Calculations on SiMe3Cl adsorbed on hydroxylated wurtzite ZnO(10-10), with 3.0 terminal OH, 3.0 bridging OH and 3.0 H2O per nm² (0.75 intact molecules per nm²) with r2SCAN+rVV10 (remark: not checked against measurements; at best metastable, as a reacted form is lower in r2SCAN+rVV10) yield an E_slab+ads − E_slab − E_ads,free of -0.55 eV.

With DFT-r2SCAN, we obtain for substitutional N_O in the a-SiO2-based stack between Ru(0001) electrodes, O excess 1.1 nm⁻² (interface #1, 6.9 Å from the electrode's outermost atomic layer, in amorphous SiO2, CN = 2 (Si), 10.5×10¹³/cm²) (remark: one site in one model) a shortest bond distance from the N atom, to a neighboring Si of 1.63 angstrom.

Calculations on Rh(211) with adsorbed AlF2 with rev-vdW-DF2 yield a shortest interfacial Al–Rh bond, adsorbate Al to surface Rh of 2.52 angstrom, a shortest interfacial F–Rh bond, adsorbate F to surface Rh of 2.31 angstrom and a longest Al-F bond length in the adsorbate of 1.74 angstrom.

With r2SCAN-D4//ωB97X-D3(BJ), we obtain for the reaction ZrCl4(CO)(g) + e⁻ → ZrCl3(CO)⁺(g) + Cl(g) + 2e⁻ (remark: not checked against measurements) a thermochemical reaction threshold ΔE(0 K) of 11.75 eV.